{"formula": "a-InGaO (In:Ga = 1:5)", "case": "Ga atom (neighbours O at 1.84, 1.92 and 2.02 Å; H at 1.58 Å; nearest metal Ga at 2.89 Å; 1.58 Å from the defect) at an O vacancy holding one H (charge -1; as H on metal; the missing O was bonded to 3 Ga; nearest metals Ga at 2.0 Å, Ga at 2.2 Å, Ga at 2.2 Å, Ga at 3.4 Å and In at 3.5 Å)", "xc": "HSE06 on r2SCAN geometries", "remark": "such values missed their lab check; a learned potential made the glass; it may ionize in a larger cell; metals trap two of the electrons, and in HSE06 such forms are almost never as stable as charge +1", "quadrupole interaction constant C_Q of the ⁷¹Ga nucleus [MHz]": 25.7, "EFG asymmetry parameter η": 0.42}
{"formula": "amorphous Ga-Zn oxide (Ga:Zn = 2:1)", "case": "Ga atom (bonded to 4 O; 3.49 Å from the defect) at an O vacancy (charge +2; the missing O was bonded to 2 Ga and 1 Zn; nearest metals Ga at 1.9 Å, Ga at 2.2 Å, Zn at 2.5 Å, Ga at 3.4 Å and Ga at 3.5 Å)", "xc": "LAK on r2SCAN geometries", "remark": "such values missed their lab check; a learned potential made the glass", "quadrupole interaction constant C_Q of the ⁷¹Ga nucleus [MHz]": -11.8}
{"formula": "a-GaZnO (Ga:Zn = 5:1)", "case": "Ga atom (with a share of the trapped electrons; neighbours O at 1.84, 1.90 and 1.96 Å; nearest metal Ga at 2.39 Å; 1.56 Å from the defect) at an O vacancy (charge 0; the missing O was bonded to 3 Ga; nearest metals Ga at 1.5 Å, Ga at 1.6 Å, Ga at 2.8 Å, Ga at 3.1 Å and Ga at 3.7 Å)", "xc": "r²SCAN", "remark": "such values missed their lab check; a learned potential made the glass", "quadrupole interaction constant C_Q of the ⁷¹Ga nucleus [MHz]": -26.6, "EFG asymmetry parameter η": 0.66}